DFT results

AgCuIn in No. 107
functional: HSE
volume: 17.2 Å³ per atom

Sc3TiIn4 in No. 139
functional: HSE
formation energy: -0.49 eV per atom